Simulation summary

Q: What does RPBE give for cubic cobalt antimony sulfide (CoSbS) [P2₁3]?
A: The theoretical largest eigenvalue gap in the neighborhood of the Fermi level is 0.574 eV and the theoretical energy gap between occupied and unoccupied states is 0.574 eV.
As measured, CoSbS (Pbca) has a band gap of 0.69 eV (undoped, from high-temperature resistivity, Arrhenius fit of resistivity).

Task: estimate the LDA result for the (101) facet of rutile germania [P4₂/mnm] (4.8 Å thick layer).
Answer: average distance from each atom to its closest neighbor 1.737 Å, height difference between the highest and lowest nuclei in the film 4.137 Å and minimum distance between any two atoms 1.730 Å

Task: estimate the r2SCAN result for a neutral In-on-Lu antisite in a sheet of LuInAsCl (36-site supercell, all Δμ = 0 relative to the elemental phases) (remark: doubtful: it includes the strain energy of another functional's geometry).
Answer: formation enthalpy 3.3 eV

Task: estimate the r2SCAN+D3(BJ) result for a neutral Sb vacancy (site 2 of 3) in BiSb3SeTe5 [Cm] (30-atom cell).
Answer: theoretical largest eigenvalue gap in the neighborhood of the Fermi level 0.417 eV and theoretical energy gap between occupied and unoccupied states 0.000 eV